DFT results

Q: What does PBEsol ΔSCF on r2SCAN+rVV10 geometries give for an O atom (bonded to C, and to Si of the surface) of intact adsorbed COS on uncovered (111) face of CoSi$_{2}$ with a terminal silicon–cobalt–silicon trilayer (coverage 0.91 per nm²) (remark: its lab check passed, but had no case like this; at best metastable, as a reacted form is lower)?
A: The O 1s BE (vs. E$_{F}$, one-point calibration to experiment) is 531.72 eV.

Q: What does scalar-relativistic r2SCAN give for an isolated pair of neutral Y and Pd atoms (lowest electronic state found, the interaction energy over the bare nuclei's repulsion) (remark: not checked against measurements)?
A: The screening function at r = 0.7 Å is 0.0240, the screening function at r = 0.8 Å is 0.0164, the screening function at r = 0.9 Å is 0.0110, the screening function at r = 1 Å is 0.00734, the screening function at r = 1.1 Å is 0.00493 and the screening function at r = 1.2 Å is 0.00331.